Computed values

## CaAgZn2 in R-3m
HSE06 results
theoretical band gap: 0.00 eV

## Ca$_3$SeC$_3$ in Cmmm, orthorhombic, +1% [010] uniaxial strain
PET-MAD-S 1.6+D3(BJ) (machine-learned potential) results
energy relative to the unstrained cell: 1.135 meV/atom
uniaxial stress, positive in tension: 1.726 GPa

## Zr$_2$Ir in I4/mcm, tetragonal, +1.5% shear, axes [100] and [001]
r2SCAN results
density of states within about 0.2 eV of the Fermi level: 0.984 states/eV per atom
energy relative to the unstrained cell: 0.615 meV/atom
shear stress: 0.623 GPa

## Ga$_2$Al$_3$P$_2$Sb$_3$ in R3m, rhombohedral
HSE06 results
volume: 25.4 Å³ per atom

## ScHfN$_2$ in P4/mmm, tetragonal
r2SCAN results
energy of formation: -2.12 eV per atom

## CsBe$_4$P$_3$ in P4/mmm, tetragonal, +2% [100] uniaxial strain
r2SCAN results
remark: doubtful
static permittivity: 16.3

## Al$_3$As$_2$Sb in P3m1, trigonal, (0001) in-plane biaxial strain of +1%
PBEsol results
energy relative to the unstrained cell: 2.042 meV/atom
mean in-plane stress, positive in tension: 1.331 GPa

## CsPdI3 in C2/m
SevenNet-0 (machine-learned potential) results
remark: doubtful: it relaxed to a cell whose proportions differ from the given one's by over 8%; without LO-TO splitting
top optical phonon: 177 cm⁻¹

## InGaN$_2$ in R$\bar{3}$m, rhombohedral, under 1.5 GPa
r2SCAN results
change in volume: -0.696 %

## NaLiTe in P4/nmm, tetragonal
optB88-vdW results
remark: doubtful
mean electron mass: 0.21 electron masses

## NbPtIn in F-43m
PBEsol results
theoretical smallest direct gap: 0.520 eV

## Zn$_3$Ga$_3$SbAs$_2$S$_3$ in Cm, monoclinic
PET-OMat-S (machine-learned potential) results
energy of formation: -0.48 eV per atom

## Na$_2$SiGeH$_6$ in Pm, monoclinic
PBEsol results
bulk modulus: 16 GPa

## ZrZnBi in I4/mmm, tetragonal
HSE06 results
remark: without LO-TO splitting
top optical phonon: 237 cm⁻¹

## CaMg3Au4 in P4/mmm
HISS+SOC results
density of states within about 0.2 eV of the Fermi level: 0.247 states/eV per atom

## Ba$_2$ZnAu in P3m1, trigonal
LDA results
remark: doubtful
mean Fermi velocity: 2.378 10⁵ m/s